First-principles data

* Sm₃BO₃S₃ (P1̄, #2): r2SCAN meta-GGA compression modulus 99 GPa
* BiNiSe (P213): r2SCAN+rVV10 compression modulus 95 GPa
* descloizite (PbZnVO₅H): r2SCAN+U compression modulus 87 GPa
* Zn₂SiO₄-III (Pnma, #62): r2SCAN meta-GGA compression modulus 87 GPa
* ordered ZnSe₀.₂₅S₀.₇₅ (P4̄3m, #215): r2SCAN meta-GGA compression modulus 75 GPa
* ThAgSn2 (P4/mmm): r2SCAN meta-GGA compression modulus 80 GPa
* BeDyCsTe₃ (Cmcm, #63): r2SCAN+rVV10 compression modulus 24 GPa
* Sn2SeS (Pmn21): r2SCAN+rVV10 compression modulus 31 GPa
* α-TiO (C2/m): r2SCAN meta-GGA compression modulus 207 GPa
* V₂MgO₆ (P1̄, #2): r2SCAN+U compression modulus 90 GPa
* Al₅FeMn₄ (P4/mmm, #123): r2SCAN meta-GGA compression modulus 105 GPa
* MgCdBr4 (R-3m): r2SCAN+rVV10 compression modulus 21 GPa
* Ag₁₅Sr₂Na₂ (R3̄m, #166): r2SCAN meta-GGA compression modulus 68 GPa
* SnTl₄Se₃ (I4/mcm, #140): r2SCAN+rVV10 compression modulus 40 GPa
* rhombohedral AlBiO₃ (R3c, #161): r2SCAN meta-GGA compression modulus 133 GPa
* Sc₃KSe₄ (P6₃/mmc, #194): r2SCAN meta-GGA compression modulus 60 GPa
* lacunar spinel Ti₄GaS₈: r2SCAN meta-GGA compression modulus 69 GPa
* V6AlGe (P4/mmm): r2SCAN meta-GGA compression modulus 156 GPa
* CuInSnS4 (Imma): r2SCAN meta-GGA compression modulus 79 GPa
* NbLaSi₃ (P6₃/mmc, #194): DFT (PBEsol) compression modulus 124 GPa
* Al₉FeMg₃Si₅ (P6̄2m, #189): r2SCAN meta-GGA compression modulus 91 GPa
* Al₄Ga₄Mn₄Sc (I4/mmm, #139): r2SCAN meta-GGA compression modulus 93 GPa
* Sc₅O₇ (C2/m, #12): r2SCAN meta-GGA compression modulus 193 GPa
* La4GeTe3 (I4/mmm): r2SCAN meta-GGA compression modulus 57 GPa
* La11V4O26 (P-1): r2SCAN meta-GGA compression modulus 94 GPa
* ordered Sr₀.₂₅Ca₀.₇₅O (C2/m, #12): r2SCAN+U compression modulus 109 GPa
* TiBa₂S₄ (Pnma, #62): r2SCAN meta-GGA compression modulus 35 GPa
* RuMo₂B₂ (Pnnm, #58): r2SCAN meta-GGA compression modulus 318 GPa
* BeAg₂GeO₄ (I4̄, #82): r2SCAN meta-GGA compression modulus 130 GPa
* GeO (P2₁2₁2₁, #19): r2SCAN+rVV10 compression modulus 37 GPa
* VMgCsF₆ (Imma, #74): r2SCAN+U compression modulus 57 GPa
* BiTi₂ (I4/mmm, #139): DFT (PBEsol) compression modulus 92 GPa